At the HSE06+D3(BJ) level, the neutral point defect Se_S (site 2 of 3) in TaMoS3Se [R3m, no. 160] (calculated in a cell of 24 atoms) (remark: doubtful: the cells may differ in a second way, such as a distortion that only some of them made, so their differences needn't come from the stated change) shows a near-Fermi-level density of states (DOS, window half-width ≈ 0.4 eV) of 0.250 states/eV per atom.

According to SOGGA, the neutral point defect V_Au (8-fold site) in BaAu4In6 [P-6m2, no. 187] (calculated in a cell of 33 atoms) has a near-Fermi-level density of states (DOS, window half-width ≈ 0.4 eV) of 0.384 states/eV per atom.

According to HSE06, Y2AuZn3Ga4 [P-4m2, no. 115] has a near-Fermi-level density of states (DOS, window half-width ≈ 0.4 eV) of 0.269 states/eV per atom.

At the HSE06 level, a neutral F vacancy in VF3 [Pm-3m] (32-atom cell) shows a near-Fermi-level density of states (DOS, window half-width ≈ 0.4 eV) of 0.140 states/eV per atom, a spin polarization ratio near the Fermi energy of 99.96 %, a total spin magnetic moment of the cell of 17 Bohr magnetons and a max. atomic spin moment m_s of 1.824 Bohr magnetons.

According to HSE06, the neutral point defect V_B (4-fold site) in IrB3 [P-6m2, no. 187] (calculated in a cell of 72 atoms) has a near-Fermi-level density of states (DOS, window half-width ≈ 0.4 eV) of 0.319 states/eV per atom.

At the r²SCAN+SOC level, the point defect Ga_Au (14-fold site) in Mg4Au3Cu [R-3m, no. 166] (1-in-12 replacement) shows a near-Fermi-level density of states (DOS, window half-width ≈ 0.4 eV) of 0.290 states/eV per atom.

At the HSE06 level, Fe5Ga3 [Cmmm, no. 65] shows a near-Fermi-level density of states (DOS, window half-width ≈ 0.4 eV) of 0.280 states/eV per atom, a spin polarization ratio near the Fermi energy of -20.31 % and a max. atomic spin moment m_s of 3.076 Bohr magnetons.

According to TM, MgPt2Al [I4/mmm, no. 139] has a near-Fermi-level density of states (DOS, window half-width ≈ 0.4 eV) of 0.280 states/eV per atom.

At the HISS level, Au3Ag8 [C2/m, no. 12] shows a near-Fermi-level density of states (DOS, window half-width ≈ 0.4 eV) of 0.215 states/eV per atom.

At the PBEsol level, K substituting for Sr in SrMg4Ge3 [P4/mmm] (1 in 4) shows a near-Fermi-level density of states (DOS, window half-width ≈ 0.4 eV) of 0.203 states/eV per atom.

According to HSE06, the neutral point defect v_V (site 3 of 3) in V3Cr3Mn2 [Pmmm, no. 47] (calculated in a cell of 32 atoms) has a near-Fermi-level density of states (DOS, window half-width ≈ 0.4 eV) of 0.538 states/eV per atom.

At the PBEsol level, palladium monoselenide [P4_2/mmc, no. 131] shows a near-Fermi-level density of states (DOS, window half-width ≈ 0.4 eV) of 0.488 states/eV per atom.